Calculated properties

Calculations on chalcopyrite zinc germanium nitride with HSE06 yield a computed E$_{g}$ of 3.0 eV. In experiments on ZnGeN2 (Pna21), the band gap is 3.4 eV (direct).

With r²SCAN, we obtain for LiSc$_{2}$HfO$_{2}$N$_{2}$ (Pmmm, No. 47) a minimum plasma frequency over polarization directions of 4.45 eV, a second-highest principal plasma energy divided by the highest of 0.97, a solar absorptance α$_{s}$ (flat surface) of 46 %, a visible light transmission (VLT) at 10 nm film thickness of 92 %, a plasmonic figure of merit −ε′/ε″ at 633 nm of 0.41 and a reflectance at 633 nm of 32 %.

Calculations on HgZn$_{2}$Sb$_{3}$ (P2$_{1}$/c, No. 14) with derived from AMSET without the carriers' screening of phonons (r2SCAN's bands fitted to HSE06's, with spin-orbit coupling), and from the phonons' Boltzmann equation (r2SCAN) yield a dimensionless figure of merit at 600 K, optimized over hole concentration, with the phonon thermal conductivity scaled from 300 K of 2.95.

With r²SCAN, we obtain for the Be$_{2}$NiO$_{3}$ (100) surface (P$\bar{4}$m2, No. 115) (non-spin-polarized) a surface energy per unit area of 1.6 J/m^2.

With r2SCAN+rVV10, we obtain for potassium ditelluride (K$_{2}$Te$_{2}$) (Pbam, No. 55) a computed Kane energy E$_{P}$ of the lowest direct interband transition of 0.00 eV.

Calculations on CsRbBi$_{2}$ (P2$_{1}$2$_{1}$2$_{1}$, No. 19) with r²SCAN yield a mass density of 5.32 g cm⁻³, a ΔE vs. competing phases of 4 meV per atom and an atomisation energy per atom of 2.01 eV atom⁻¹.

With r²SCAN, we obtain for Co$_{5}$In$_{11}$ (P2/m, No. 10) a formation energy of 0.0 eV atom⁻¹.

With r²SCAN, we obtain for HgZnSiO4 (I-4) a bulk modulus B of 100 GPa.

Calculations on Ga4Ge3O12 (C2/m) with HSE06 yield a computed direct gap E$_{g}$^dir of 3.94 eV and a computed energy gap including spin-orbit interaction of 3.94 eV.

Calculations on Ra$_{2}$Ba$_{4}$Er$_{3}$Pa$_{3}$O$_{18}$ (C2/m, No. 12) with r²SCAN yield a mass density of 8.23 g cm⁻³ and a ΔE vs. competing phases of -15 meV per atom.

With DD-RSH-CAM, we obtain for α-sodium aluminate a computed E$_{g}$ of 9.1 eV.

Calculations on Zr11Al7 (P-31m) (spin-orbit: if heavy) with r2SCAN with the coupling to phonons yield a Sommerfeld coefficient γ (r2SCAN, SOC-corrected where applicable) of 58.05 mJ/(mol K²).

Calculations on ScSiSe (P4/nmm) with r²SCAN yield a bulk modulus B of 84 GPa.

Calculations on TmAgPo$_{2}$ (P$\bar{3}$m1, No. 164) with r2SCAN+rVV10 yield a shear modulus of 20 GPa and a Young's modulus of 53 GPa.

With Boltzmann equation in PET-MAD, on a structure that the potential relaxed and DFT didn't, we obtain for Li$_{2}$HgSnSe$_{4}$ (I$\bar{4}$, No. 82) (temperature: 300) a relative coherence contribution to the lattice thermal conductivity at room temperature (BTE, machine-learned potential) of 3.19 %, a four-phonon scattering fraction for heat-carrying phonons at room temperature (BTE, MLIP) of 21.1 %, a phonon MFP at 50% of cumulative κ$_{L}$ at room temperature from the Boltzmann transport equation with an MLIP of 121.1 nm, a κ$_{L}$ along a at room temperature (MLIP, BTE) of 1.76 W/m·K, a lattice thermal conductivity κ$_{b}$ at room temperature from BTE calculations with an ML potential of 1.76 W/m·K and a c-axis κ$_{lat}$ at room temperature from Boltzmann transport with a machine-learned force field of 1.57 W/m·K.

With r2SCAN+rVV10, we obtain for GeBrCl$_{2}$ (C2/c, No. 15) a mass density of 3.72 g cm⁻³, a ΔE vs. competing phases of 250 meV per atom, an atomisation energy per atom of 2.72 eV atom⁻¹ and a total density of states (TDOS) at E$_{F}$ of 0.50 per eV per atom.

Calculations on Ca$_{12}$N (P$\bar{3}$m1, No. 164) with PBEsol yield a formation energy of -0.2 eV atom⁻¹.

With r2SCAN, Reuss's bound at 300 K, we obtain for zinc cobaltite (ZnCo$_{2}$O$_{4}$) (P4$_{1}$22, No. 91) a r2SCAN Reuss-averaged bulk modulus at room temperature of 201.5 GPa.

With Boltzmann equation in r2SCAN+rVV10, we obtain for CdZnBr4 (I41cd) (temperature: 300) a BTE-calculated mean phonon thermal conductivity κ$_{ph}$ at room temperature using the r²SCAN functional of 0.29 W/m·K, a lattice thermal conductivity along the least conductive direction at room temperature (BTE, r2SCAN) of 0.29 W/m·K, a κ$_{L}$,max/κ$_{L}$,min at room temperature (r2SCAN, BTE) of 1.07, a r2SCAN+vdW average phonon linewidth-to-frequency ratio at room temperature of 4.5 % and a coherence fraction κ$_{C}$/(κ$_{P}$ + κ$_{C}$) at room temperature in vdW-corrected r2SCAN of 48 %.

Calculations on Be3AgCu4 (P4/mmm, no. 123) with r²SCAN yield a bulk modulus B of 146 GPa.

Calculations on LiGa3N3H (P3m1) (temperature: 300) with r²SCAN yield a lattice thermal conductivity along [001] at room temperature obtained by solving the BTE with r2SCAN force constants of 4.29 W/m·K.

With r²SCAN, we obtain for Ga$_{4}$GeAs$_{3}$ (I$\bar{4}$2m, No. 121) a net magnetic moment μ of 0.0 μ_B/atom.

With r²SCAN, we obtain for the (100) surface of Ba3Sr2Ge2N6 (C2/c) a surface energy per unit area of 0.7 J/m^2.

Calculations on CsFeAl$_{2}$F$_{9}$ (C2/c, No. 15) (temperature: 300) with r²SCAN yield a τ$_{4ph}$⁻¹/τ$_{tot}$⁻¹ for heat-carrying modes (r2SCAN-BTE, T = 300 K) of 12.8 % and a phonon MFP at 50% of cumulative κ$_{L}$ at room temperature from the Boltzmann transport equation with r2SCAN of 2.9 nm.

Calculations on the Ag$_{2}$CdGeS$_{4}$ (011) surface (Pna2$_{1}$, No. 33) with r²SCAN yield a surface energy per unit area of 0.4 J/m^2.

Calculations on MgZr(BO$_{3}$)$_{2}$ (R$\bar{3}$, No. 148) (temperature: 300) with HSE06 yield a HSE06 lattice thermal conductivity κ$_{lat}$ in the c direction at room temperature from the phonon Boltzmann equation of 7.00 W/m·K.

With Boltzmann equation in r2SCAN, we obtain for 4H-GaN (P63mc) (temperature: 300) a mean phonon thermal conductivity at room temperature calculated with the r2SCAN functional of 177.1 W/m·K, a lattice thermal conductivity along the least conductive direction at room temperature (BTE, r2SCAN) of 162.71 W/m·K, a κ$_{L}$,max/κ$_{L}$,min at room temperature (r2SCAN, BTE) of 1.13, a ⟨Γ/ω⟩ (phonon BTE, r2SCAN, 300 K) of 0.20 % and an off-diagonal share of the lattice thermal conductivity at room temperature from r2SCAN Boltzmann transport of 0.00 %. Experiment gives GaN (wurtzite, P63mc) a thermal conductivity of 220 W/(m K) (300 K).

Calculations on rock-salt ScS (Fm-3m) with r²SCAN yield an electrical resistivity of a square nanowire 8 nm wide at room temperature (r2SCAN, with any SOC correction) of 38.2 μΩ cm, a r2SCAN Drude scattering time τ of electrons at room temperature, including any SOC correction of 3.4 fs, an electrical resistivity due to phonon scattering at 77 K in the Ziman approximation, using r2SCAN with any correction for spin-orbit interaction of 5.37 μΩ cm, a bare plasma frequency from the r2SCAN functional, after any correction for spin-orbit effects of 6.70 eV, a temperature coefficient of resistivity (TCR) due to electron-phonon scattering at room temperature of 0.358 % per K and a ρ$_{max}$/ρ$_{min}$ over directions (r2SCAN, SOC-corrected where applicable) of 1.00.

With r2SCAN+DMFT at 600 K with no U on the anions, paramagnetic, at long wavelengths, we obtain for VWO$_{4}$ (C2/m, No. 12) a DMFT refractive index n in the long-wavelength limit of 2.59.

Calculations on CsScO(CO$_{3}$) (P$\bar{6}$2m, No. 189) with the Bethe-Salpeter equation (on r2SCAN's bands) yield a BSE binding energy of the lowest singlet exciton of 1.174 eV, an energy of the first bright exciton relative to the lowest singlet exciton of 0.000 meV, a splitting between the lowest singlet and the first non-dark singlet of 0.000 meV, a total oscillator strength density of the lowest-lying bright exciton of 0.14 per nm³, a first bright exciton's oscillator strength in its most strongly absorbed polarisation of 0.2 per nm³ and an E(S$_{1}$) − E(T$_{1}$) of 145.1 meV.

Calculations on Na6LiSc14As7S14 (R-3) (start: r²SCAN, carriers: electrons) with G₀W₀@r2SCAN, with spin-orbit coupling where it matters, at 300 K yield a G0W0 electron density-of-states effective mass of 1.71 m0.

Calculations on Al$_{2}$GeSe (P$\bar{4}$m2, No. 115) with r2SCAN+rVV10 yield a mass density of 3.63 g cm⁻³, a ΔE vs. competing phases of 32 meV per atom and an atomisation energy per atom of 3.97 eV atom⁻¹.